{"compound": "La4As2TeS", "space_group": "Imma", "system": "neutral V_La (next to 3 As, 1 S and 2 Te), 32-atom host supercell", "method": "AM05", "density of states within about 0.4 eV of the Fermi level [states/eV per atom]": 0.340}
{"compound": "Heusler ScNi2In", "method": "AM05", "density of states within about 0.4 eV of the Fermi level [states/eV per atom]": 0.671}
{"compound": "Ba2TiTaO6", "space_group": "Fm-3m", "system": "Hf substituting for Ta, 1 in 4", "method": "r2SCAN+rVV10", "density of states within about 0.4 eV of the Fermi level [states/eV per atom]": 0.214}
{"compound": "MnAl6", "space_group": "Cmcm", "system": "Ni substituting for Mn, 1 in 4", "method": "r²SCAN", "remark": "doubtful: the average over energy may be far from the value at the Fermi level itself, and can even change the other way", "density of states within about 0.4 eV of the Fermi level [states/eV per atom]": 0.298}
{"compound": "potassium uranium bromide (K2UBr6)", "space_group": "Fm-3m", "method": "HSE06", "remark": "doubtful", "density of states within about 0.4 eV of the Fermi level [states/eV per atom]": 0.466, "spin polarisation near the Fermi level [%]": 100}
{"compound": "RhPtAg", "space_group": "P4/nmm", "system": "Cu substituting for Ag, 12.5% Cu", "method": "r²SCAN", "density of states within about 0.4 eV of the Fermi level [states/eV per atom]": 0.883}
{"compound": "Zr2TiN2", "space_group": "C2/m", "method": "LDA", "density of states within about 0.4 eV of the Fermi level [states/eV per atom]": 0.463}
{"compound": "rock-salt GaTe", "space_group": "Fm-3m", "system": "Cd substituting for Ga, 1 in 16", "method": "r²SCAN", "density of states within about 0.4 eV of the Fermi level [states/eV per atom]": 0.363}
{"compound": "ZrNbSi2As2", "space_group": "P4mm", "system": "W_Zr, substituted fraction x = 1/4", "method": "GGA-PBEsol", "density of states within about 0.4 eV of the Fermi level [states/eV per atom]": 0.265}
{"compound": "Pt-Ag compound Pt7Ag", "space_group": "Fm-3m", "system": "neutral V_Ag, 32-atom host supercell", "method": "GGA-PBEsol", "density of states within about 0.4 eV of the Fermi level [states/eV per atom]": 1.179}
{"compound": "hafnium tantalum niobium carbide (Hf3Ta2NbC6)", "space_group": "P-1", "method": "HSE06", "density of states within about 0.4 eV of the Fermi level [states/eV per atom]": 0.224}
{"compound": "iron germanide (Fe13Ge3)", "space_group": "Pm-3m", "system": "Cd_Ge, substituted fraction x = 1/6", "method": "GGA-PBEsol", "density of states within about 0.4 eV of the Fermi level [states/eV per atom]": 0.958, "spin polarisation near the Fermi level [%]": -11.55, "net spin moment of the cell [μB]": 52.33, "largest spin moment on one atom [μB]": 2.485}